Computed values

r²SCAN gives MoWIr2Co4 in Amm2 (1 + 1 superlattice) a density of 14.70 g/cm³, a mean distance to the nearest neighbour of 2.570 Å, a lattice constant a of 4.222 Å, a lattice constant b of 5.295 Å, a lattice constant c of 9.097 Å and a mean distance from W to its 12 nearest neighbours of 2.622 Å.